Within ωB97X-D3(BJ), gaseous n-C3F7I⁺ (doublet, cation of: heptafluoro-1-iodopropane) is found to have a zero-point energy of 1.060 eV.